Calculated properties

## gas-phase dissociative electron attachment e⁻ + InMeBr → InBr + CH3⁻
CCSD(T)//ωB97X-D3(BJ) results
remark: not checked against measurements
minimum energy thermochemically required for the reaction at 0 K: 0.50 eV

## gas-phase dissociative electron attachment e⁻ + As(NMe2) → As⁻ + NMe2
r2SCAN-D4//ωB97X-D3(BJ) results
remark: not checked against measurements; a ground state's spin is unsure
minimum energy thermochemically required for the reaction at 0 K: 1.30 eV

## gas-phase dissociative ionization e⁻ + SbCl2(OEt) → SbCl2 + OEt⁺ (rearranged) + 2 e⁻
ωB97M-V//ωB97X-D3(BJ) results
remark: not checked against measurements
minimum energy thermochemically required for the reaction at 0 K: 9.33 eV

## the gas-phase dissociative ionization e⁻ + RuMeCl2 → RuCl2⁺ + CH3 + 2 e⁻
PBE0-D3(BJ)//ωB97X-D3(BJ) results
remark: not checked against measurements
minimum energy thermochemically required for the reaction at 0 K: 11.56 eV

## gas-phase dissociative ionization e⁻ + GeCl2(OiPr) → GeCl2⁺ + OiPr + 2 e⁻
PBE0-D3(BJ)//ωB97X-D3(BJ) results
remark: not checked against measurements
minimum energy thermochemically required for the reaction at 0 K: 11.76 eV

## dissociative electron ionisation of isolated CrO2(OH)2 (products: CrO2(OH), OH⁺, 2 e⁻)
ωB97M-V//ωB97X-D3(BJ) results
remark: not checked against measurements; unsure, as CCSD(T) disagrees; the double hybrid and the other functionals disagree
minimum energy thermochemically required for the reaction at 0 K: 16.16 eV

## gas-phase dissociative electron attachment e⁻ + SnMe3(CH2tBu) → SnMe2(CH2tBu) + CH3⁻
PBE0-D3(BJ)//ωB97X-D3(BJ) results
remark: not checked against measurements
minimum energy thermochemically required for the reaction at 0 K: 2.93 eV

## reaction PbOCl2(g) + e⁻ → PbCl2⁻(g) + O(g)
ωB97M-V//ωB97X-D3(BJ) results
remark: not checked against measurements
minimum energy thermochemically required for the reaction at 0 K: -0.97 eV

## electron-impact ion-pair formation from gas-phase HfF(NH3) producing HfF⁻ and NH3⁺
ωB97M-V//ωB97X-D3(BJ) results
remark: not checked against measurements
minimum energy thermochemically required for the reaction at 0 K: 10.98 eV

## dissociative electron ionisation of an isolated WO2F2 molecule into WO2F⁺, atomic fluorine and 2 outgoing electrons
r2SCAN-D4//ωB97X-D3(BJ) results
remark: not checked against measurements
minimum energy thermochemically required for the reaction at 0 K: 15.91 eV

## the gas-phase dissociative ionization e⁻ + Mo(CO)(PH3) → Mo(CO) + PH3⁺ + 2 e⁻
PBE0-D3(BJ)//ωB97X-D3(BJ) results
remark: not checked against measurements; a ground state's spin is unsure; the neutral has a lower form
minimum energy thermochemically required for the reaction at 0 K: 10.87 eV

## the gas-phase dissociative ionization e⁻ + Ru(dmbd)(CO)3 → Ru(dmbd)(CO)2⁺ + CO + 2 e⁻, dmbd: 2,3-dimethylbutadiene
B2GP-PLYP-D3(BJ)//ωB97X-D3(BJ) results
remark: not checked against measurements
minimum energy thermochemically required for the reaction at 0 K: 9.06 eV

## e + AlF(NH2)2 → NH2 + AlF(NH2)+ + 2e (dissociative ionization, gas phase)
PBE0-D3(BJ)//ωB97X-D3(BJ) results
remark: not checked against measurements
minimum energy thermochemically required for the reaction at 0 K: 12.09 eV

## dissociative electron attachment to gas-phase ZrCl3(NH2) producing ZrCl3⁻ and NH2
r2SCAN-D4//ωB97X-D3(BJ) results
remark: not checked against measurements; a ground state's spin is unsure
minimum energy thermochemically required for the reaction at 0 K: 2.84 eV

## the gas-phase dissociative ionization e⁻ + Sn(NEtMe) → Sn⁺ + NEtMe + 2 e⁻
CCSD(T)//ωB97X-D3(BJ) results
remark: not checked against measurements
minimum energy thermochemically required for the reaction at 0 K: 9.69 eV

## reaction OsO3F2(g) + e⁻ → OsO3F(g) + F⁻(g)
PBE0-D3(BJ)//ωB97X-D3(BJ) results
remark: not checked against measurements
minimum energy thermochemically required for the reaction at 0 K: -0.29 eV

## gas-phase dissociative electron attachment e⁻ + LaMe2(OH) → LaMe(OH)⁻ + CH3
r2SCAN-D4//ωB97X-D3(BJ) results
remark: not checked against measurements
minimum energy thermochemically required for the reaction at 0 K: 1.90 eV

## dissociative electron ionisation of an isolated HfF2Cl molecule into HfF2⁺, atomic chlorine and 2 outgoing electrons
PBE0-D3(BJ)//ωB97X-D3(BJ) results
remark: not checked against measurements
minimum energy thermochemically required for the reaction at 0 K: 12.76 eV

## gas-phase ion-pair formation e⁻ + HfEt(NMe2)3 → HfEt(NMe2)2⁺ (rearranged) + NMe2⁻ + e⁻
PBE0-D3(BJ)//ωB97X-D3(BJ) results
remark: not checked against measurements
minimum energy thermochemically required for the reaction at 0 K: 8.94 eV

## the gas-phase dissociative electron attachment e⁻ + WO2I2 → WO2I + I⁻
B2GP-PLYP-D3(BJ)//ωB97X-D3(BJ) results
remark: not checked against measurements
minimum energy thermochemically required for the reaction at 0 K: 0.61 eV

## dissociative electron ionisation of an isolated ZrOBr2 molecule into ZrOBr⁺, atomic bromine and 2 outgoing electrons
CCSD(T)//ωB97X-D3(BJ) results
remark: not checked against measurements
minimum energy thermochemically required for the reaction at 0 K: 11.55 eV

## the gas-phase dissociative electron attachment e⁻ + IrCp(CO)(NMe3) → IrCp(CO)⁻ + NMe3
r2SCAN-D4//ωB97X-D3(BJ) results
remark: not checked against measurements
minimum energy thermochemically required for the reaction at 0 K: 0.00 eV

## the gas-phase dissociative ionization e⁻ + AsOBr2 → AsOBr + Br⁺ + 2 e⁻
ωB97M-V//ωB97X-D3(BJ) results
remark: not checked against measurements
minimum energy thermochemically required for the reaction at 0 K: 12.44 eV

## the gas-phase dissociative ionization e⁻ + AlBrI → AlBr + I⁺ + 2 e⁻
CCSD(T)//ωB97X-D3(BJ) results
remark: not checked against measurements
minimum energy thermochemically required for the reaction at 0 K: 11.77 eV